Simulation summary

bixbyite In₂O₃ in No. 206, indium-site lithium, charge -1, spin 1/2, on the In site with 6 O at a mean 2.19 Å, about C1 symmetry, nucleus: In with 6 O at 2.11 to 2.20 Å, 2.17 Å from the atom with the most spin | PBEsol on HSE06 geometries (remark: this charge is never the stable one; the isotropic part lacks core polarization) | A_iso(¹¹⁵In): -114 MHz | ¹¹⁵In dipolar hyperfine coupling T (A∥ = A_iso + 2T): -2.41 MHz
monoclinic GaInO₄Zn in No. 10, gallium antisite on the zinc site adjacent to a missing zinc atom, Ga and Zn ordered in rows, charge 0, spin 1/2, about Cs symmetry, nucleus: In with 6 O at 2.12 to 2.22 Å, 2.22 Å from the atom with the most spin | r2SCAN on HSE06 geometries (remark: this charge is never the stable one; the isotropic part lacks core polarization) | A_iso(¹¹⁵In): -151 MHz | ¹¹⁵In dipolar hyperfine coupling T (A∥ = A_iso + 2T): 0.51 MHz